Simulation summary

| Compound | Symmetry | Theory | Remark | Enthalpy of formation [eV per atom] |
|---|---|---|---|---|
| Ag4AuSn | C2 | rev-vdW-DF2 | - | -0.05 |
| BaCu2Si | Pmmn | SevenNet-l3i5 (machine-learned potential) | - | -0.30 |
| YCr2SiP | I4mm | r2SCAN+rVV10 | not the ground state | -0.66 |
| Mo3SnS7Se | P3m1 | r2SCAN+D3(BJ) | - | -0.75 |
| KCuC2 | P4/mmm | DFT (PBEsol) | - | 0.36 |
| ordered Ba1.5Ca0.5Mg | P4/mmm | SCAN | doubtful: it includes the strain energy of another functional's geometry | -0.02 |
| ordered Cd0.5Zn0.5Sc2O4 | F-43m | rSCAN | doubtful: it includes the strain energy of another functional's geometry | -3.18 |
| NbCuCo4 | F-43m | DFT (PBEsol) | - | -0.07 |
| WRuIr2 | I-4m2 | DFT-LDA | doubtful: it includes the strain energy of another functional's geometry | -0.18 |
| Ti2Ni2Pd | C2/m | SOGGA11 | - | -0.43 |
| Ag2GeTe2Se | Cmc2_1 | r2SCAN meta-GGA | - | -0.12 |
| Pt4BP | P4/mmm | r2SCAN meta-GGA | - | -0.26 |
| AlGaSbBi | I212121 | DFT (PBEsol) | - | -0.01 |
| ordered HgSe0.75S0.25 | Amm2 | DFT (PBEsol) | - | -0.17 |
| Hf2V2C3N | Pmmm | r2SCAN+SOC | doubtful: it includes the strain energy of another functional's geometry | -0.89 |
| Pt2Zn2Ga | P-3m1 | MS1 | - | -0.50 |
| MgLaAg2Zn2 | P-3m1 | r2SCAN+D3(BJ) | - | -0.24 |
| Ru4RhAg | P-6m2 | HSE06 hybrid DFT | doubtful: it includes the strain energy of another functional's geometry | 0.19 |
| VWSe2Te2 | P-6m2 | HSE06 hybrid DFT | doubtful: it includes the strain energy of another functional's geometry | -0.50 |
| Ti2HfC | P6_3/mmc | optB86b-vdW | - | -0.49 |
| In7NP6 | R3m | DFT (PBEsol) | - | -0.10 |
| NaInAs2O7 | C2 | WC | - | -1.41 |
| MgIn2 | C2/c | HSE06 hybrid DFT | doubtful: it includes the strain energy of another functional's geometry | -0.06 |
| LaTaTe4 | Cmc2_1 | DFT (PBEsol) | doubtful: it relaxed to a cell whose proportions differ from the given one's by over 8% | -0.63 |
| Ca3NAs | P6_3/mmc | WC | doubtful: it includes the strain energy of another functional's geometry | -1.09 |
| B2AsP | Cm | PET-OMAD-S (machine-learned potential) | - | -0.21 |
| TiAg2Ga | P63/mmc | SevenNet-l3i5 (machine-learned potential) | - | 0.03 |
| LiHg2TlSe2S2 | C2 | GAM | - | -0.25 |
| CaCu2O3 | Cmmm | HSE06 hybrid DFT | - | -1.27 |
| Pt5AgSi | P4/mmm | HSE06 hybrid DFT | - | -0.37 |
| Ba2Cd2Au4ZnAg | C222 | MACE-MPA-0 (machine-learned potential) | - | -0.47 |
| BaNa2La | P4/mmm | DFT (PBEsol) | - | 0.22 |